Computed values

MACE-MPA-0 (machine-learned potential) gives HfGe2TiO8 (Pmm2) (remark: doubtful: it includes the strain energy of another functional's geometry) a formation energy of -2.44 eV/atom.

rSCAN predicts that WSnS4 (P3m1) (remark: doubtful: it includes the strain energy of another functional's geometry) has a formation energy of -0.45 eV/atom.

PBE gives GaAlN2 (P3m1) a formation energy of -0.93 eV/atom.

MACE-MPA-0 (machine-learned potential) predicts that SnGeSe2 (Pmn21) (remark: doubtful: it includes the strain energy of another functional's geometry) has a formation energy of -0.33 eV/atom.

LAK predicts that HfTi2W3N6 (P3m1) (remark: doubtful: it includes the strain energy of another functional's geometry) has a formation energy of -0.79 eV/atom.

PBE gives MgCdNi4O8 (I-4m2) a formation energy of -1.08 eV/atom.

LDA predicts that Hf2Ti3N5 (I4/mmm) has a formation energy of -2.43 eV/atom.

SCAN predicts that Mn6Pt5Cu (Pmmm) (remark: doubtful: it includes the strain energy of another functional's geometry) has a formation energy of -0.61 eV/atom.

LDA predicts that KLiTe2 (P63/mmc) (remark: doubtful: it includes the strain energy of another functional's geometry) has a formation energy of -0.66 eV/atom.

PBE+D3(BJ) predicts that PbHg2I6 (R3m) has a formation energy of -0.65 eV/atom.

WC predicts that fluorite-type GeO2 has a formation energy of -1.16 eV/atom. As measured, GeO2 (hexagonal, P3121) has a formation enthalpy of -558.35 kJ/mol (298 K).

LDA predicts that Cu2InGaO4 (P-3m1) (remark: doubtful: it includes the strain energy of another functional's geometry) has a formation energy of -1.42 eV/atom.

PBE gives In6GaSb (P-6m2) a formation energy of 0.04 eV/atom.

PBE gives CrMnAs2 (Pmc21) (remark: doubtful: it relaxed to a cell whose proportions differ from the given one's by over 8%) a formation energy of -0.28 eV/atom.

PET-OMat-S (machine-learned potential) predicts that Ga2Al2N3P (P3m1) has a formation energy of -0.70 eV/atom.

MACE-MPA-0 (machine-learned potential) gives PdCuSnBi (P3m1) a formation energy of -0.19 eV/atom.